Relaxed structures from a DFT study of P on S's site in free-standing monolayer WS2 (2H) under 2% biaxial compression

They can include metastable forms and reference structures, such as a clean host or a free molecule. Learned potentials proposed many of the starting structures, and made any amorphous part.

A slab (PS71W36, charge -1), relaxed in HSE06:
108
Lattice="18.5744 0 0 -9.2872 16.0859 0 0 0 19" pbc="T T F"
S 0 1.787 7.879
S 3.102 1.78 7.889
S 6.195 1.784 7.899
S 9.287 1.786 7.904
S 12.38 1.784 7.899
S 15.472 1.78 7.889
S -1.544 4.478 7.889
S 1.545 4.478 7.89
S 4.644 4.469 7.897
S 7.74 4.467 7.903
S 10.835 4.467 7.903
S 13.93 4.469 7.897
S 9.287 7.149 7.905
S 12.384 7.15 7.903
S -3.095 7.153 7.899
S 0 7.155 7.898
S 3.095 7.153 7.899
S 6.191 7.15 7.903
S -4.642 9.831 7.904
S -1.547 9.833 7.903
S 1.548 9.833 7.903
S 4.643 9.831 7.904
S 7.739 9.83 7.903
S 10.836 9.83 7.903
S -6.187 12.51 7.899
S -3.093 12.51 7.903
S 0 12.511 7.905
S 3.093 12.51 7.903
S 6.188 12.51 7.899
S 9.288 12.51 7.897
S -7.729 15.19 7.889
S -4.639 15.189 7.898
S -1.546 15.19 7.903
S 1.546 15.19 7.903
S 4.639 15.189 7.898
S 7.73 15.19 7.889
W 0 0.01 9.465
W 3.099 -0.002 9.472
W 9.287 -0.001 9.484
W 15.476 -0.002 9.472
W -1.539 2.676 9.465
W 1.539 2.676 9.465
W 4.643 2.679 9.473
W 7.739 2.679 9.482
W 10.836 2.679 9.482
W 13.932 2.679 9.473
W -3.093 5.362 9.473
W 0 5.365 9.472
W 3.094 5.362 9.473
W 6.19 5.361 9.48
W 9.287 5.361 9.483
W 12.384 5.361 9.48
W -4.642 8.043 9.482
W -1.547 8.045 9.481
W 1.547 8.045 9.481
W 4.642 8.043 9.482
W 7.739 8.043 9.483
W 10.836 8.043 9.483
W -6.19 10.725 9.482
W -3.095 10.724 9.484
W 0 10.725 9.485
W 3.095 10.724 9.484
W 6.191 10.725 9.482
W 9.287 10.725 9.48
W -7.738 13.407 9.473
W -4.641 13.405 9.48
W -1.547 13.404 9.485
W 1.547 13.404 9.485
W 4.642 13.405 9.481
W 7.738 13.406 9.473
W -3.094 16.084 9.48
W 3.095 16.084 9.481
S 3.081 1.789 11.049
S 15.494 1.789 11.049
S -1.542 4.455 11.049
S 1.542 4.455 11.049
S -7.748 15.204 11.049
S 7.748 15.204 11.049
P 0 1.787 11.121
S 6.186 1.787 11.059
S 9.287 1.787 11.063
S 12.389 1.787 11.059
S 4.637 4.464 11.054
S 7.737 4.467 11.061
S 10.837 4.467 11.061
S 13.938 4.464 11.054
S -3.092 7.144 11.059
S 0 7.145 11.058
S 3.093 7.144 11.059
S 6.19 7.148 11.061
S 9.287 7.149 11.062
S 12.385 7.148 11.061
S -4.643 9.83 11.063
S -1.548 9.829 11.064
S 1.548 9.829 11.064
S 4.644 9.83 11.063
S 7.74 9.833 11.061
S 10.835 9.833 11.061
S -6.194 12.516 11.059
S -3.097 12.512 11.064
S 0 12.511 11.065
S 3.097 12.512 11.064
S 6.195 12.516 11.059
S 9.288 12.519 11.054
S -4.647 15.194 11.058
S -1.549 15.193 11.064
S 1.549 15.193 11.064
S 4.647 15.194 11.058

A slab (PS71W36, charge -2, net moment 1 μB), relaxed in r2SCAN+rVV10:
108
Lattice="18.6395 0 0 -9.3197 16.1423 0 0 0 19" pbc="T T F"
S 0 1.793 7.879
S 3.113 1.785 7.884
S 6.22 1.787 7.881
S 9.315 1.789 7.886
S 12.424 1.795 7.88
S 15.528 1.784 7.882
S -1.55 4.495 7.88
S 1.549 4.492 7.885
S 4.659 4.483 7.888
S 7.764 4.481 7.89
S 10.878 4.479 7.883
S 13.977 4.482 7.885
S -3.101 7.175 7.879
S -0.004 7.176 7.884
S 3.105 7.182 7.882
S 6.211 7.172 7.889
S 9.315 7.172 7.897
S 12.427 7.173 7.89
S -4.661 9.864 7.89
S -1.556 9.865 7.888
S 1.558 9.863 7.884
S 4.655 9.863 7.887
S 7.766 9.871 7.882
S 10.873 9.866 7.89
S -6.209 12.558 7.881
S -3.107 12.551 7.889
S -0.004 12.553 7.896
S 3.106 12.553 7.89
S 6.215 12.551 7.88
S 9.317 12.553 7.884
S -7.755 15.242 7.883
S -4.659 15.24 7.885
S -1.552 15.25 7.883
S 1.552 15.245 7.89
S 4.654 15.241 7.887
S 7.757 15.244 7.883
W 0.001 0.006 9.468
W 6.218 -0.001 9.474
W 12.422 0.009 9.473
W -1.548 2.688 9.467
W 1.547 2.686 9.468
W 4.667 2.681 9.469
W 7.763 2.688 9.475
W 10.876 2.688 9.474
W 13.978 2.685 9.467
W -3.105 5.385 9.467
W -0.001 5.385 9.47
W 3.102 5.391 9.469
W 6.211 5.378 9.473
W 9.324 5.366 9.474
W 12.427 5.379 9.472
W -4.65 8.062 9.473
W -1.556 8.073 9.473
W 1.554 8.074 9.473
W 4.657 8.068 9.474
W 7.757 8.083 9.475
W 10.876 8.073 9.474
W 0.003 10.75 9.475
W -6.216 10.773 9.474
W -3.106 10.76 9.475
W 3.105 10.762 9.475
W 6.215 10.765 9.474
W 9.318 10.762 9.473
W -7.762 13.45 9.468
W -4.658 13.447 9.474
W 4.666 13.442 9.473
W -1.561 13.462 9.476
W 1.555 13.453 9.475
W 7.762 13.452 9.468
W -6.208 16.14 9.47
W -0.001 16.14 9.475
W 6.209 16.139 9.469
P -0.002 1.793 11.121
S 3.097 1.793 11.052
S 6.214 1.789 11.065
S 9.316 1.79 11.063
S 12.43 1.797 11.064
S 15.543 1.792 11.051
S -1.55 4.477 11.053
S 1.548 4.475 11.051
S 4.654 4.48 11.053
S 7.763 4.481 11.059
S 10.88 4.479 11.063
S 13.981 4.479 11.054
S -3.099 7.169 11.065
S -0.004 7.172 11.061
S 3.104 7.176 11.064
S 6.21 7.171 11.059
S 9.316 7.172 11.052
S 12.428 7.172 11.057
S -4.661 9.863 11.059
S -1.556 9.863 11.061
S 1.558 9.862 11.065
S 4.656 9.863 11.062
S 7.766 9.872 11.066
S 10.872 9.867 11.057
S -6.214 12.562 11.065
S -3.108 12.552 11.062
S -0.003 12.553 11.054
S 3.108 12.554 11.059
S 6.22 12.555 11.065
S 9.316 12.558 11.056
S -4.663 15.243 11.061
S 1.554 15.246 11.059
S 4.659 15.244 11.057
S -7.77 15.252 11.052
S -1.553 15.251 11.067
S 7.771 15.254 11.052

A slab (PS71W36, net moment 1 μB), relaxed in rev-vdW-DF2:
108
Lattice="18.6587 0 0 -9.3293 16.1589 0 0 0 19" pbc="T T F"
S 0.005 1.799 7.852
S 3.117 1.79 7.869
S 6.222 1.794 7.876
S 9.33 1.795 7.877
S 12.434 1.792 7.872
S 15.538 1.793 7.857
S -1.55 4.491 7.87
S 1.554 4.497 7.87
S 4.669 4.491 7.871
S 7.776 4.487 7.877
S 10.883 4.489 7.877
S 13.994 4.492 7.874
S -3.109 7.186 7.875
S 0 7.187 7.873
S 3.109 7.184 7.876
S 6.219 7.184 7.877
S 9.331 7.183 7.879
S 12.44 7.182 7.879
S -4.663 9.876 7.88
S -1.555 9.875 7.88
S 1.552 9.877 7.877
S 4.664 9.876 7.877
S 7.775 9.873 7.877
S 10.885 9.876 7.879
S -6.215 12.566 7.875
S -3.11 12.568 7.88
S 0 12.568 7.879
S 3.106 12.565 7.875
S 6.214 12.565 7.871
S 9.332 12.567 7.874
S -7.77 15.263 7.87
S -4.66 15.259 7.874
S -1.554 15.258 7.877
S 1.55 15.259 7.875
S 4.661 15.259 7.873
S 7.767 15.253 7.857
W 3.117 0.003 9.469
W 9.328 -0.001 9.476
W 15.556 0.004 9.461
W 18.643 0.017 9.454
W 1.545 2.686 9.469
W 4.664 2.697 9.469
W 7.775 2.691 9.475
W 10.886 2.693 9.475
W 13.994 2.69 9.465
W 17.11 2.67 9.455
W -3.107 5.389 9.47
W 0.006 5.392 9.469
W 3.113 5.384 9.469
W 6.221 5.387 9.474
W 9.329 5.387 9.476
W 12.439 5.384 9.474
W -4.663 8.08 9.478
W -1.555 8.078 9.476
W 1.554 8.082 9.475
W 4.663 8.081 9.475
W 7.775 8.079 9.476
W 10.886 8.081 9.478
W -6.218 10.774 9.478
W -3.108 10.773 9.479
W -0.001 10.774 9.478
W 3.108 10.772 9.476
W 6.22 10.774 9.475
W 9.328 10.774 9.474
W -7.77 13.467 9.47
W -4.666 13.467 9.476
W -1.554 13.465 9.478
W 1.556 13.466 9.476
W 4.661 13.463 9.471
W 7.771 13.467 9.465
W -3.107 16.156 9.475
W 3.105 16.157 9.471
P 0.007 1.8 11.148
S 3.103 1.798 11.067
S 6.215 1.796 11.071
S 9.331 1.796 11.074
S 12.443 1.793 11.07
S 15.559 1.795 11.063
S -1.548 4.468 11.056
S 1.554 4.481 11.067
S 4.665 4.488 11.07
S 7.774 4.487 11.074
S 10.885 4.488 11.074
S 14 4.485 11.066
S -3.108 7.178 11.075
S 0.001 7.179 11.074
S 3.108 7.177 11.071
S 6.218 7.182 11.074
S 9.331 7.183 11.075
S 12.441 7.179 11.075
S -4.664 9.875 11.077
S -1.554 9.873 11.076
S 1.554 9.875 11.076
S 4.665 9.876 11.074
S 7.775 9.876 11.074
S 10.883 9.878 11.075
S -6.222 12.572 11.075
S -3.111 12.57 11.076
S 0.002 12.569 11.077
S 3.11 12.568 11.075
S 6.219 12.573 11.07
S 9.329 12.576 11.066
S -7.788 15.278 11.056
S -4.666 15.264 11.073
S -1.555 15.26 11.077
S 1.555 15.261 11.075
S 4.671 15.265 11.063
S 7.779 15.271 11.062

A slab (PS71W36, charge -1), relaxed in rev-vdW-DF2:
108
Lattice="18.6587 0 0 -9.3293 16.1589 0 0 0 19" pbc="T T F"
S 0 1.795 7.86
S 3.114 1.789 7.868
S 6.222 1.793 7.874
S 9.33 1.794 7.877
S 12.438 1.793 7.875
S 15.545 1.789 7.869
S -1.551 4.496 7.868
S 1.551 4.496 7.869
S 4.664 4.489 7.874
S 7.774 4.488 7.878
S 10.884 4.488 7.879
S 13.994 4.488 7.874
S -3.109 7.184 7.875
S 0 7.186 7.873
S 3.109 7.185 7.875
S 6.219 7.182 7.879
S 9.329 7.182 7.88
S 12.44 7.182 7.879
S -4.664 9.875 7.877
S -1.554 9.877 7.876
S 1.555 9.877 7.876
S 4.664 9.875 7.878
S 7.774 9.875 7.879
S 10.885 9.875 7.878
S -6.216 12.567 7.874
S -3.108 12.567 7.876
S 0 12.568 7.876
S 3.108 12.568 7.876
S 6.217 12.567 7.875
S 9.329 12.568 7.874
S -7.767 15.261 7.869
S -4.661 15.259 7.872
S -1.553 15.26 7.876
S 1.554 15.26 7.876
S 4.662 15.259 7.873
S 7.766 15.261 7.869
W 0 0.012 9.465
W -1.545 2.688 9.465
W 1.545 2.687 9.465
W 4.664 2.69 9.467
W 7.774 2.691 9.475
W 10.885 2.691 9.475
W 13.995 2.69 9.468
W -3.107 5.387 9.468
W 0 5.39 9.468
W 3.107 5.387 9.468
W 6.218 5.385 9.474
W 9.329 5.385 9.476
W 12.441 5.385 9.474
W -4.662 8.08 9.475
W -1.554 8.082 9.473
W 1.554 8.082 9.473
W 4.662 8.08 9.475
W 7.773 8.08 9.477
W 10.885 8.08 9.477
W -6.218 10.774 9.475
W -3.109 10.773 9.474
W 0 10.774 9.475
W 3.109 10.774 9.475
W 6.218 10.774 9.475
W 9.329 10.775 9.474
W -7.772 13.468 9.467
W -4.662 13.466 9.472
W -1.554 13.465 9.474
W 1.554 13.465 9.475
W 4.662 13.466 9.473
W 7.773 13.468 9.468
W -6.216 16.157 9.468
W -3.108 16.157 9.472
W 0 16.157 9.474
W 3.109 16.157 9.473
W 6.217 16.157 9.468
P 0 1.795 11.14
S 3.097 1.796 11.063
S 6.214 1.794 11.07
S 9.329 1.794 11.072
S 12.444 1.794 11.07
S 15.562 1.796 11.064
S -1.549 4.477 11.064
S 1.549 4.477 11.064
S 4.658 4.485 11.066
S 7.772 4.487 11.072
S 10.886 4.487 11.072
S 14 4.485 11.067
S -3.106 7.178 11.07
S 0 7.18 11.07
S 3.106 7.178 11.07
S 6.217 7.18 11.073
S 9.329 7.181 11.074
S 12.441 7.181 11.073
S -4.664 9.875 11.072
S -1.554 9.875 11.072
S 1.554 9.875 11.073
S 4.663 9.876 11.073
S 7.774 9.877 11.073
S 10.884 9.877 11.072
S -6.221 12.573 11.07
S -3.11 12.569 11.072
S 0 12.568 11.073
S 3.11 12.569 11.073
S 6.221 12.573 11.071
S 9.33 12.576 11.067
S -7.781 15.273 11.063
S -4.666 15.262 11.069
S -1.555 15.261 11.072
S 1.555 15.261 11.072
S 4.666 15.262 11.07
S 7.782 15.272 11.064
